| crystal | symmetry | case | method | remark | electron affinity [eV] | measured |
|---|---|---|---|---|---|---|
| Ag3Ga2AlSe6 | I-4 | (103) surface, ending in 3 Se over GaAl2, from the bulk band edges | HSE | - | 4.5 | - |
| Ba2 Fe3 La1 O9(01$\bar{1}$2) surface | #164 | terminated by a half-occupied layer of O over BaFeO, from the bulk band edges | r²SCAN | - | 4.6 | - |
| Fe1 Mn1 O12 V4(010) surface | #5 | terminated by 2 O over FeV$_{2}$, from the bulk band edges | r²SCAN+U | - | 5.7 | - |
| Ba1 F12 V2(001) surface | #5 | terminated by F over F and F, from the bulk band edges | r²SCAN+rVV10 | - | 6.9 | - |
| bismuth telluride(001) surface | #12 | terminated by 2 Te over Bi, from the bulk band edges | r²SCAN+rVV10 | - | 4.8 | Bi2Te3 (R-3m): electron affinity 5.2 eV |
| CaB$_{3}$O$_{3}$(OH)$_{5}$·H$_{2}$O(010) surface | #2 | terminated by H (out of O$_{2}$H) over H, 2 O (out of O$_{2}$H) and H, from the bulk band edges | HSE | - | -0.4 | - |
| Dy3CoGaSe7 | P63 | (10-10) surface, ending in half a plane of Co over Se, Se, Se, Dy, Dy, Se, GaSe, Dy, Se, Se, Se, Se, Dy, GaSe, Se, Dy, Dy, Se, Se, Se and 2 Co, from the bulk band edges | r²SCAN | 4f levels left out | 4.8 | - |
| indium vanadate-III(110) surface | - | terminated by a half-occupied layer of In over O, from the bulk band edges | HSE | - | 3.8 | - |
| Cd1 Hg1 S2(11$\bar{2}$0) surface | #160 | terminated by Cd1 Hg1 S2 over Cd1 Hg1 S2, from the bulk band edges | r²SCAN+rVV10 | - | 5.4 | - |
| elpasolite Rb$_{2}$KFeF$_{6}$(100) surface | - | terminated by a half-occupied layer of Rb over F, from the bulk band edges | r²SCAN+U | - | 1.8 | - |
| barium indium niobate(111) surface | #225 | terminated by a half-occupied layer of In over BaO$_{3}$, from the bulk band edges | HSE | - | -0.1 | - |
| La11 O24 Y5(110) surface | #5 | terminated by LaO$_{2}$ over Y$_{2}$O, from the bulk band edges | HSE | - | 0.7 | - |
| As1 Er1 Te1(101) surface | #62 | terminated by ErTe over Te, from the bulk band edges | r²SCAN | 4f levels left out | 3.9 | - |
| Cu1 In1 S1 Se1(101) surface | #24 | terminated by Cu over Se, from the bulk band edges | HSE | - | 4.7 | - |
| As2 K3 S8 Sm1(11$\bar{1}$) surface | #15 | terminated by K over a half-occupied layer of K and 3 S, from the bulk band edges | r²SCAN+rVV10 | 4f levels left out | 2.5 | - |
| H2 O8 Se2 Zn1(011) surface | #14 | terminated by O (out of H$_{2}$O) over O, Se, 2 H (out of H$_{2}$O) and 2 O, from the bulk band edges | r²SCAN | - | 5.2 | - |